Calculated properties

polar o-HfO₂ with 3.12% of the cations replaced by Ca and 1.56% of the O sites left vacant as compensation (Hf₃₁CaO₆₃ SQS supercell, one configuration, matched to the polar phase's (111) plane at +3% biaxial strain, own lowest-energy orientation) was studied in r2SCAN+rVV10 (remark: not checked against measurements), where its shortest pseudocubic lattice parameter equals 5.086 Å, its intermediate pseudo-cubic cell parameter equals 5.108 Å and its pseudocubic long-axis length equals 5.303 Å.